Crystal & Symmetry & System & Method & Density of states N(E) averaged over approximately E_F ± 0.4 eV [states/eV per atom] \\
\hline
Y8ZnAs3Te4 & R-3m, no. 166 & silicon substitutional on arsenic, 1 in 6 & r²SCAN+rVV10 & 0.397 \\
In5NAs3Sb & R3m, no. 160 & tellurium substitutional on antimony, 1 in 4 & vdW-DF3-opt2 & 0.108 \\